With DFT-r2SCAN, we obtain for N occupying the oxygen site in underdense a-InGaZnO4 (ρ = 4.75 g cm⁻³) (first shell of the O site before the defect is introduced: Ga at 1.80 Å, Zn at 1.91 and 2.10 Å) (remark: a learned potential made the glass; not checked against measurements, and a related check on crystals missed; a single hole may be bound too weakly; one site in one model) a transition level below conduction band (+1/0) of 1.39 eV, a transition level below conduction band (0/-1) of 0.28 eV, a transition level above valence band (+1/0) of 0.20 eV and a transition level above valence band (0/-1) of 1.30 eV.